{"formula": "zinc-blende CdTe", "sg": "F-43m", "case": "Se substituting for Te, 1 in 16", "xc": "GGA-PBEsol", "a [Å]": 6.463, "average of the 4 shortest interatomic distances from the doping site [Å]": 2.664, "lattice volume change on a per-atom basis [%]": -1.161}
{"formula": "ReRbN₂F₂", "sg": "C2/c, no. 15", "xc": "GGA-PBEsol", "remark": "doubtful", "CBM effective mass [m_e]": 0.44}
{"formula": "Fe-Co compound Fe₃Co₂", "sg": "Fmmm, no. 69", "xc": "GGA-PBEsol", "near-EF spin polarization [%]": -36.10, "maximum site-projected spin moment [μB]": 2.395}
{"formula": "Au-Ag compound Au₄Ag", "sg": "R-3m, no. 166", "xc": "MACE-MPA-0 (machine-learned potential)", "second-order elastic constant C44 [GPa]": 18.63}
{"formula": "SnPtSSe3", "case": "sheet", "xc": "LDA", "calculated energy gap [eV]": 0.69}
{"formula": "nickel zinc selenide NiZnSe₂", "sg": "R-3m, no. 166", "case": "(11-20) facet, 7.2 Å thin film", "xc": "GGA-PBE", "near-Fermi-level density of states (DOS, window half-width ≈ 0.2 eV) [states/eV per atom]": 0.732}
{"formula": "W₃Ge₂Si₄", "sg": "C2/m, no. 12", "xc": "GGA-PBE", "V/N [Å³ per atom]": 14.3}
{"formula": "Na-Bi compound Na₃Bi", "case": "(10-10) slab, approx. thickness 9 Å, Li instead of the outermost Na", "xc": "PBEsol+D3(BJ)", "E_vac − E_CBM [eV]": 3.39}